Calculated properties

crystal & symmetry & system & method & result \\
\hline
monoclinic silicon disulfide & P2_1/c & substitutional Pd impurity at the Si site, 1/12 substitution & HSE06+D3(BJ) & theoretical energy gap between occupied and unoccupied states 1.619 eV \\
cubic Nb3Al2C & P4_132 & substitutional F impurity at the C site, 1/4 substitution & GGA-PBEsol & theoretical energy gap between occupied and unoccupied states 0.000 eV \\
monoclinic LiAuP2 & Cc & - & DFT-LDA & theoretical energy gap between occupied and unoccupied states 0.124 eV \\
monoclinic In7P4AsSb2 & Cm & substitutional Te impurity at the P site (site 2 of 4), 1/12 substitution & WC & theoretical energy gap between occupied and unoccupied states 0.000 eV \\
tetragonal SrZnSb2 & I4/mmm & neutral missing Sr atom, cell size N_atoms = 40 & GGA-PBEsol & theoretical energy gap between occupied and unoccupied states 0.000 eV \\
triclinic SnSiGe2 & P1 & neutral missing Ge atom (site 3 of 8), cell size N_atoms = 32 & mBEEF & theoretical energy gap between occupied and unoccupied states 0.000 eV \\
monoclinic SnGeSi4 & Pm & substitutional B impurity at the Si site (site 4 of 8), 1/16 substitution & mBEEF & theoretical energy gap between occupied and unoccupied states 0.000 eV \\
monoclinic Sn4S3Se4Te & Pm & neutral missing S atom (site 3 of 3), cell size N_atoms = 24 & mBEEF & theoretical energy gap between occupied and unoccupied states 0.105 eV \\
hexagonal CsZnAs & P6_3/mmc & - & BLYP & theoretical energy gap between occupied and unoccupied states 0.000 eV \\
rhombohedral Al7As5Sb2 & R3m & neutral missing Al atom (site 6 of 7), cell size N_atoms = 42 & r²SCAN & theoretical energy gap between occupied and unoccupied states 0.000 eV \\
α-Cu3V2O8 & P-1 & Re substituting for V, 1 in 4 & HSE & theoretical energy gap between occupied and unoccupied states 0.352 eV; cell spin magnetic moment 4 Bohr magnetons; maximum local spin moment 0.747 Bohr magnetons \\
monoclinic CdZnSSe & Pm & neutral Zn interstitial, cell size N_atoms = 32 & DD-RSH-CAM & theoretical energy gap between occupied and unoccupied states 0.883 eV \\
triclinic Li6CuB4O10 & P1 & - & HSE & theoretical energy gap between occupied and unoccupied states 4.234 eV; maximum local spin moment 0.748 Bohr magnetons \\
orthorhombic Sc6AlN7 & Immm & substitutional Hf impurity at the Sc site (site 2 of 3), doped with 8.33% hafnium & GGA-PBEsol & theoretical energy gap between occupied and unoccupied states 0.000 eV \\
cubic Fe3Sn7 & Im-3m & neutral H interstitial, cell size N_atoms = 40 & r²SCAN+rVV10 & theoretical energy gap between occupied and unoccupied states 0.000 eV \\
triclinic Pb7S4Se3 & P1 & substitutional As impurity at the Se site (site 2 of 3), 1/6 substitution & HSE & theoretical energy gap between occupied and unoccupied states 0.000 eV \\
tetragonal Ga2Al3N4P & I-4m2 & substitutional As impurity at the N site (next to 4 Al), doped with 25% arsenic & HSE & theoretical energy gap between occupied and unoccupied states 0.000 eV \\
monoclinic Cd3Zn4O7 & Cm & substitutional Ga impurity at the Zn site (site 1 of 4), 1/12 substitution & HSE & theoretical energy gap between occupied and unoccupied states 0.000 eV \\
rhombohedral gallium(II) sulfide & R-3m & substitutional Mo impurity at the Ga site, 1/14 substitution & HSE06+D3(BJ) & theoretical energy gap between occupied and unoccupied states 1.178 eV; cell spin magnetic moment 1 Bohr magnetons; maximum local spin moment 0.816 Bohr magnetons \\
cubic palladium diselenide & - & substitutional Be impurity at the Pd site, 1/8 substitution & HSE & theoretical energy gap between occupied and unoccupied states 0.000 eV \\
InSb5Te9 & P1 & neutral Sb interstitial, 30-atom cell & HSE06+D3(BJ) & theoretical energy gap between occupied and unoccupied states 0.000 eV \\
monoclinic Pb4SSe2Te & P2/m & substitutional Sb impurity at the Te site, 1/4 substitution & r²SCAN+rVV10 & theoretical energy gap between occupied and unoccupied states 0.000 eV \\
beta-gallium selenide & P6_3/mmc & substitutional Al impurity at the Se site, 1/16 substitution & HSE06+D3(BJ) & theoretical energy gap between occupied and unoccupied states 0.000 eV \\
orthorhombic copper cadmium tin sulfide & Pmn2_1 & - & GW (G0W0@r²SCAN) & theoretical energy gap between occupied and unoccupied states 0.330 eV \\